Simulation summary

Within DFT-HSE06, a Li antisite on the Al site (Li_Al) in half-Heusler LiAlGe is found to have a transition level above valence band (0/-1) of 0.02 eV, a transition level below conduction band (0/-1) of 0.40 eV, a transition level above valence band (-1/-2) of 0.08 eV and a transition level below conduction band (-1/-2) of 0.34 eV. Within r2SCAN with HSE06 band edges, F at the O position (F_O) in TiO2-II (in the growth that favours it most) (remark: further charges may be stable) is found to have a formation energy with Fermi level in mid gap of -1.25 eV.